Simulation summary

According to PET-MAD-S 1.6 (machine-learned potential), Nb3Zr3C2N4 [P4mm] (under biaxial strain of -1.5% in the (001) plane) has an E_strained − E_unstrained of 9.279 meV/atom and an average in-plane stress (tensile positive) of -8.775 GPa.
According to PBEsol, AlGaSb2 [R3m] (under biaxial strain of -1.2% in the (0001) plane) has an E_strained − E_unstrained of 3.195 meV/atom and an average in-plane stress (tensile positive) of -1.458 GPa.
At the MACE-MPA-0 (machine-learned potential) level, In2Ga2AlN5 [Imm2] (+2% biaxial strain in the (001) plane, other dimensions held) shows an E_strained − E_unstrained of 9.495 meV/atom and an average in-plane stress (tensile positive) of 5.539 GPa.
According to PBEsol, Cu2GaAlO4 [P-3m1] (+2.4% biaxial strain in the (0001) plane) has an E_strained − E_unstrained of 10.70 meV/atom and an average in-plane stress (tensile positive) of 6.782 GPa.
According to rigid-ion Morse (force field), SnSi3O8 [C2] (-3.6% biaxial strain in the (001) plane, other dimensions held) has an E_strained − E_unstrained of 4.649 meV/atom and an average in-plane stress (tensile positive) of -1.547 GPa.
According to PBEsol, AlGaAsSb [R3m] (under biaxial strain of +1.6% in the (0001) plane) has an E_strained − E_unstrained of 4.834 meV/atom and an average in-plane stress (tensile positive) of 1.862 GPa.
According to MACE-MPA-0 (machine-learned potential), GeSi4C [P3m1] (under biaxial strain of -2% in the (0001) plane) has an E_strained − E_unstrained of 5.386 meV/atom and an average in-plane stress (tensile positive) of -2.424 GPa.
At the r2SCAN level, tantalum nitride [I41md] (under biaxial strain of -0.5% in the (110) plane) shows an E_strained − E_unstrained of 1.342 meV/atom and an average in-plane stress (tensile positive) of -4.031 GPa.
According to PBEsol, Ge5Si3 [P3m1] (-2.4% axial strain along [11-20] at fixed cross-section) has an E_strained − E_unstrained of 6.429 meV/atom and a uniaxial stress (+ tensile, − compressive) of -3.852 GPa.
According to EAM (force field), NiPd3Co4 [Amm2] (under biaxial strain of -1% in the (001) plane) has an E_strained − E_unstrained of 1.865 meV/atom and an average in-plane stress (tensile positive) of -2.345 GPa.
At the revPBE+D3(BJ) level, AlGaN2 [P3m1] (+3% axial strain along [0001] at fixed cross-section) shows an E_strained − E_unstrained of 11.44 meV/atom and a uniaxial stress (+ tensile, − compressive) of 11.16 GPa.
At the rev-vdW-DF2 level, Ge2SbGaTe5 [P3m1] (+1% biaxial strain in the (0001) plane) shows an E_strained − E_unstrained of 1.066 meV/atom and an average in-plane stress (tensile positive) of 0.664 GPa.
According to rev-vdW-DF2, boron nitride [P-6m2] (-1.5% strain applied along the [11-20] axis) has an E_strained − E_unstrained of 5.467 meV/atom and a uniaxial stress (+ tensile, − compressive) of -13.11 GPa.
According to PET-OMat-S+D3(BJ) (machine-learned potential), tantalum pentoxide [Pmm2] (-1.6% strain applied along the [010] axis) has an E_strained − E_unstrained of 2.343 meV/atom and a uniaxial stress (+ tensile, − compressive) of -3.790 GPa.
According to r²SCAN+D3(BJ), SiCl3 [C2/m] (under +4.5% shear between [010] and [100]) has an E_strained − E_unstrained of 1.151 meV/atom and a tangential stress of 0.286 GPa.
At the PBE level, Hg4TeSe3 [P-43m] (+3% biaxial strain in the (001) plane, other dimensions held) shows an E_strained − E_unstrained of 14.32 meV/atom and an average in-plane stress (tensile positive) of 2.196 GPa.